AFQMC on cohesion (against r2SCAN) gives MgBeAlNbN4 in Pc a cohesive energy correction ΔE_coh from AFQMC of 0.03 eV/atom. AFQMC on cohesion (against r2SCAN) predicts that MoSnPbO6 in P3, No. 143 has a cohesive energy correction ΔE_coh from AFQMC of 0.05 eV/atom.